First-principles data

## TaSi2(10-12) slab with one Mo atom substituted at the Ta site 3.3 Å below its Si-terminated surface
rev-vdW-DF2 results
r(Mo–nearest Ta): 3.22 angstrom